Calculated properties

splitting of surface-bound SiBr₃Cl into surface-bound SiBr₃ and one chlorine adatom on the silicon/titanium-terminated (131) face of C54 TiSi₂ (a-axis shortest, c-axis longest)
functional: harmonic transition-state theory on optB88-vdW//rev-vdW-DF2
remark: the same calculation in rev-vdW-DF2 missed its lab check on barriers; it probably has a faster way to split; only an estimate, as no saddle converged; a reactant or product has no intact minimum
log10 of the backward rate constant in s⁻¹ (300 °C, per site at unit coverages): -9.4

amorphous Si3N4 with 4.3 NH2 and 4.3 NH per nm², HfCl4 adsorbed on a full inhibitor layer of 1,2,4-triazole (bound by triazole + NH2* → C2H2N3* + NH3; 3.4 per nm²), less one molecule per cell,, 1.16 nm² cell
functional: transition-state theory on ωB97M-V//r2SCAN+rVV10
remark: not checked against measurements; one patch of a glass that a learned potential made; the slab has a lower form; with estimated vibrations
Arrhenius activation energy of molecular desorption (250 °C): 2.23 eV
log10 of the rate constant of molecular desorption in s⁻¹ (150 °C): -9.8
log10 of the rate constant of molecular desorption in s⁻¹ (250 °C): -4.7
log10 of the rate constant of molecular desorption in s⁻¹ (350 °C): -1.3

the gas-phase reaction Pt(MeCp)Me3 + NH3 → Pt(MeCp)Me2(NH2) + CH4
functional: transition-state theory on ωB97M-V//PBE0-D3(BJ)
remark: not checked against measurements; the barrier from the reactants' complex may be much higher
log10 of the rate per molecule in s⁻¹ under 100 Pa of the co-reactant (200 °C): -20.8
log10 of the rate per molecule in s⁻¹ under 100 Pa of the co-reactant (300 °C): -16.7
log10 of the rate per molecule in s⁻¹ under 100 Pa of the co-reactant (400 °C): -13.9

wurtzite GaN containing 4.17 at.% lutetium relative to total cations, fully relaxed, single Ga₄₆Lu₂N₄₈ SQS
functional: r2SCAN+rVV10
remark: not checked against measurements
electromechanical coupling kt²: 2.1 %

the reaction cyclo[C(CH2)CHCHCHCH]* → cyclo[C(CH2)CCHCHCH]* + H* on Sc/Si-terminated ScSi(010) (axes c < a < b)
functional: rev-vdW-DF2
remark: not checked against measurements
reaction energy (each species adsorbed separately): 0.52 eV

dissociative ionization of gas-phase SiF₂I₂ by electron impact to give SiFI₂⁺ + F + 2e⁻
functional: CCSD(T)//ωB97X-D3(BJ)
remark: not checked against measurements
thermochemical threshold energy at 0 K: 14.01 eV

Ni(CH₂CHCH)/Ni(111) adsorption system
functional: r2SCAN+rVV10//rev-vdW-DF2
remark: the same calculation in rev-vdW-DF2 missed its lab check
formation energy (against Ni(s), CH4(g) and H2(g)): 3.89 eV

pre-reaction complex of the gas-phase ligand exchange PtF₆ + Si₂H₆ → PtHF₅ + SiH₃SiH₂F, triplet multiplicity
functional: ωB97X-D3(BJ)
Si-F distance (bond that the reaction forms): 1.73 Å
Si-F Mayer bond order (bond that the reaction forms): 0.67

amorphous In-Ga-O with In:Ga = 1:2, O atom (neighbours Ga at 1.83 Å (which has 4 O), In at 2.05 Å (5 O), In at 2.14 Å (6 O); 2.39 Å from the defect) at an O vacancy holding two H (charge 0; as two H on metals; the missing O was bonded to 4 Ga; nearest metals Ga at 1.6 Å, Ga at 2.1 Å, Ga at 2.3 Å, Ga at 2.3 Å and Ga at 3.2 Å)
functional: r2SCAN
remark: such values missed their lab check; a learned potential made the glass
quadrupole coupling C_Q of ¹⁷O: 5.39 MHz
field-gradient asymmetry η: 0.41

clean (110) facet of Mo, reaction [C2H5O]* + Ru(tmm)(CO)3 → [C2H5O]Ru(tmm)(CO)2* + CO (Ru(tmm)(CO)3 = tricarbonyl(trimethylenemethane)ruthenium) at a full inhibitor layer of ethanol (bound by EtOH → C2H5O* + ½ H2; 5.9 per nm²), less one molecule per cell,, surface cell area 1.54 nm², p = 10 Pa
functional: transition-state theory on rev-vdW-DF2//r2SCAN+rVV10
remark: not checked against measurements; a lower path may exist; from a constrained structure, not a true saddle; the reference layer relaxed to a lower form; the top may be a constrained point on the way into the layer; with estimated vibrations
log10 of the rate constant of the reaction from the adsorbed state in s⁻¹ (250 °C): 4.2

amorphous InGaZnO₄ cooled from the melt at 3 K/ps, Zn atom (neighbours O at 1.80, 1.85 and 1.99 Å; nearest metal Zn at 2.85 Å; 2.4 Å from the defect) at an O vacancy (charge +2; the missing O was bonded to 2 In, 1 Ga and 1 Zn; nearest metals In at 2.3 Å, Zn at 2.4 Å, In at 2.4 Å, Ga at 2.7 Å and Zn at 3.2 Å)
functional: r2SCAN
remark: not checked against measurements; a learned potential made the glass; without the cell's charged background, about 0.2 eV higher per unit of positive charge; with the core hole its sign may differ
initial-state Zn 1s binding-energy shift (relative to its element's mean in the defect-free film): 1.50 eV
initial-state Zn 1s binding-energy shift (relative to the same atom without the defect): 1.38 eV

oxygen vacancy in amorphous In–Ga–Zn–O (In:Ga:Zn = 1:4:1), simulation cell of 174 atoms, sample ID 1
functional: HSE06 (relaxed in HSE06) + transition-state theory with r2SCAN prefactors
remark: a learned potential made the glass; not checked against measurements; corrected for the glass's own relaxation; a lower path may be missing
activation energy of the defect's diffusivity (charge +2, 100 to 400 °C): 2.24 eV
log10 of the diffusivity's Arrhenius prefactor in cm²/s (charge +2, 100 to 400 °C): -3.0

O migration (outward) at TaSi₂(101̄2) (Si termination), oxygen at 1.0 atoms/nm², resurfacing from the most favorable site at most 2.15 Å deep to the most favorable surface site
functional: BEEF-vdW + harmonic transition-state theory on rescaled rev-vdW-DF2 geometries and vibrations
remark: not checked against measurements; a lower route may have been missed
log10 of the rate constant in s⁻¹ (200 °C): 4.8
log10 of the rate constant in s⁻¹ (300 °C): 6.2
log10 of the rate constant in s⁻¹ (400 °C): 7.2

the reaction SiHCl* → SiCl* + H* on W(110)
functional: optB88-vdW//rev-vdW-DF2
remark: not checked against measurements
reaction energy (each species adsorbed separately): -0.48 eV

amorphous In-Ga-Zn oxide (In:Ga:Zn = 3:1:1), O atom (bonded to 2 In and 1 Zn; to 3 In and 1 Zn without the defect; 3.28 Å from the defect) at an O vacancy (charge 0; the missing O was bonded to 3 In and 1 Ga; nearest metals Ga at 1.6 Å, In at 1.8 Å, In at 2.4 Å, In at 2.7 Å and In at 3.4 Å)
functional: r2SCAN
remark: not checked against measurements; a learned potential made the glass; with the core hole its sign may differ
initial-state O 1s binding-energy shift (relative to its element's mean in the defect-free film): -0.39 eV
initial-state O 1s binding-energy shift (relative to the same atom without the defect): -0.07 eV

amorphous In-Zn-O with In:Zn = 1:1, O atom (bonded to 4 In at 2.07 to 2.36 Å), defect-free, melt-quenched sample 4
functional: r2SCAN
remark: such values missed their lab check; a learned potential made the glass
quadrupole coupling C_Q of ¹⁷O: 2.97 MHz
field-gradient asymmetry η: 0.20

phosphosilicate glass (PSG) with P:Si = 1:8 (Si₃₂P₄O₇₄ model), reaction Si-O + NH3 → Si-NH2 + H-O of one molecule with one Si-O bond, one bond chosen as representative, 1.6 Å long, coordination 4 O at the attacked Si and 2 Si at the leaving O, angle at that O 161°
functional: rev-vdW-DF2 on r2SCAN+rVV10 geometries
remark: barely checked against measurements; the glass is a bond-switching model; probably about 0.2 eV too low, to judge by coupled cluster on molecules; the attacked bond doesn't fully break
transition-state energy (relative to the free gas and the empty glass): 1.92 eV
activation barrier (from the molecule's lowest state beside the bond): 2.29 eV

conversion of [Ni(H₂O)₆]²⁺ to dissolved [Ni(CO₃)(H₂O)₄] in water with uptake of one CO₃²⁻ and loss of 2 H₂O, ligand, in any protonation state: carbonate
functional: r2SCAN-D4/SMD//B3LYP-D4 with 12 explicit outer waters
remark: the same calculation in ωB97M-V/SMD missed its lab check; the method's mean absolute error on like measurements is 1.9 log units
log10 of the binding constant at 25 °C: 9.7

amorphous In-Ga-Zn-O (In:Ga:Zn = 1:3:6), O atom (bonded to 1 Ga and 2 Zn; 2.98 Å from the defect) at an O vacancy holding one H (charge +1; as H on metal; the missing O was bonded to 1 Ga and 3 Zn; nearest metals Zn at 1.8 Å, Zn at 1.9 Å, Zn at 2.3 Å, Ga at 2.8 Å and Zn at 3.3 Å)
functional: r2SCAN
remark: not checked against measurements; a learned potential made the glass; without the cell's charged background, about 0.2 eV higher per unit of positive charge; with the core hole its sign may differ
initial-state O 1s binding-energy shift (relative to its element's mean in the defect-free film): -0.32 eV
initial-state O 1s binding-energy shift (relative to the same atom without the defect): -0.01 eV

gaseous LaH(OMe)2⁺, doublet, rearranged, cation of: hydridodimethoxolanthanum
functional: ωB97X-D3(BJ)
shortest La-H distance: 3.207 Å
shortest La-O distance: 2.074 Å

gas-phase oxidative addition MoCp(CO)(NO) + CH3OH → MoH(CH3O)Cp(CO)(NO)
functional: r2SCAN-D4//ωB97X-D3(BJ) (ωB97X-V for some structures)
remark: the same calculation in ωB97M-V missed its lab check on transition metals' reaction enthalpies
reaction enthalpy at 298 K: -103.8 kJ/mol

V_Si near the 4H-SiC/SiO₂ interface, SiO₂ on both polar faces, interface 1: SiO₂ on the (0001) Si-polar face of 4H-SiC, site 3.2 Å into the 4H-SiC, 4 C neighbours
functional: HSE06
remark: one site in one model; a metastable level; the defect moves or rebonds away from this site; this method missed its lab check
transition level above valence band of 4H-SiC (+1/0): 2.29 eV
transition level below conduction band of 4H-SiC (+1/0): 0.84 eV
transition level above valence band of amorphous SiO2 (+1/0): 4.43 eV
transition level below conduction band of amorphous SiO2 (+1/0): 3.05 eV
transition level above valence band of 4H-SiC (0/-1): 1.45 eV
transition level below conduction band of 4H-SiC (0/-1): 1.68 eV

H-Ge(110) surface with each top Ge atom singly terminated, etch step (*Ge)(*GeH)GeF2 + HCl(g) → (*Ge)GeClF2 + *GeH2 (HCl breaking the Ge-Ge chain bond; once the site has reacted with 1 HF), lateral cell size: 1.36 nm²
functional: r2SCAN+rVV10
remark: not checked against measurements
adsorption energy before reaction (negative if bound): -0.29 eV
reaction energy (from the separated reactants to the product): 0.31 eV
reaction energy (from the separated reactants to the product, at the best site found): 0.04 eV

single Re atom on freestanding pristine monolayer 1H-MoTe₂
functional: RPBE on r2SCAN+rVV10 geometries
remark: not checked against measurements
barrier to pass through the sheet from its deepest site: 3.28 eV